DFT results

When O_F (5-fold site) in Fr2CuF5 [P4/mmm, no. 123] (10% O doping) is calculated with DFT-HSE06 (remark: doubtful: the cells may differ in a second way, such as a distortion that only some of them made, so their differences needn't come from the stated change), the M_tot per cell is 3 μB and the largest single-site spin moment (m_max) is 1.196 μB.

When a neutral Rh vacancy (next to 8 Ir and 4 Rh) in Ir5Rh3 [Cmmm] (32-atom cell) is calculated with DFT-r2SCAN, the mean outward relaxation of the nearest neighbours around the defect is -0.029 Å and the displacement d_max of the most displaced host atom is 0.048 Å.

When Pt_Pd (next to 12 Pd) in FePd7 [Fmmm, no. 69] (1 out of 28) is calculated with DFT-r2SCAN, the lattice constant a is 5.510 Å, the unit cell dimension b is 5.512 Å, the unit-cell edge length c is 15.46 Å, the mean dopant–neighbour distance over the 12 closest atoms is 2.778 Å and the ΔV_atom/V_atom is 0.042 %.

We ran DFT (LDA) on Pt_Ge in A15 Cr3Ge (1 out of 8) (remark: doubtful: it includes the strain energy of another functional's geometry) and found that its ΔE_sub is 0.70 eV.